| compound | symmetry | case | functional | remark | result |
|---|---|---|---|---|---|
| (100)-oriented Ti2GeSi3 surface | C2 | 4.2 Å thin film | DFT (LDA) | - | N(E) within ~0.2 eV of EF 0.679 states/eV per atom |
| alpha-GeTe | R3m | Se substituting for Te, 1 in 16 | DFT (PBEsol) | - | lattice parameter along the a axis 4.141 angstrom; c-axis length 10.42 angstrom; mean dopant-site bond length (CN = 6) 2.901 angstrom; atomic volume change ΔΩ/Ω0 -0.799 % |
| Hf2N2ClBr | R3m | - | MACE-MPA-0+D3(BJ) (machine-learned potential) | - | bulk modulus K 53 GPa |
| magnesium cadmium zinc oxide (MgCdZnO3) | P3m1 | - | DFT (PBE) | - | lattice parameter along the a axis 3.365 angstrom; c-axis length 8.423 angstrom |
| In-Bi compound In2Bi | P-6m2 | (11-20) facet, 10.9 Å thin film | DFT (PBEsol) | - | N(E) within ~0.2 eV of EF 0.476 states/eV per atom |
| PbBrI | P3m1 | 2D form, layer count 2 | HSE06@PBE | doubtful | electron affinity 3.6 eV |
| copper indium sulfide (CuInS2) | P3m1 | (11-20) facet, 3.9 Å thin film | PET-OMat-S (machine-learned potential) | - | surface formation energy 0.3 J/m² |
| Mg-Bi compound MgBi | - | (11-20)-oriented film, around 9 angstroms thick, outermost magnesium swapped out for lead | DFT (PBE) | doubtful | vacuum work function 3.6 eV |